Q: What does r2SCAN+rVV10 give for iron on the gallium site in zinc blende gallium antimonide (space group #216) (remark: this charge state isn't settled)?
A: The distance from the Fe atom to its nearest neighbour, Sb (charge 0) is 2.59 Å and the displacement of the Fe atom from the lattice site (charge 0) is 0.09 Å.